Calculated properties

rSCAN gives RbCuGe2 (space group P42/mmc) a volume of 44 Å³ per atom.

PET-OMat-S (machine-learned potential) gives ordered Sn0.8Ge0.2Te (space group I4/mmm) a volume of 32 Å³ per atom.